DFT results

TiMo3N4 (P2/m, No. 10)
functional: RPBE
density of states within about 0.2 eV of the Fermi level: 0.452 states/eV per atom

L12-ordered AgAu3, ε_biax = +1.5% in the (001) plane
functional: BLYP
density of states within about 0.2 eV of the Fermi level: 0.299 states/eV per atom
mean Fermi velocity: 10.01 10⁵ m/s
energy relative to the unstrained cell: 2.076 meV/atom
mean in-plane stress, positive in tension: 0.835 GPa

Pt3PdSi4 (Pm, No. 6), (100) biaxial strain, ε_∥ = +2.4%, ε_⊥ = 0
functional: r2SCAN+rVV10
density of states within about 0.2 eV of the Fermi level: 0.233 states/eV per atom

CsV2P2 (I4/mmm)
functional: LDA
density of states within about 0.2 eV of the Fermi level: 0.878 states/eV per atom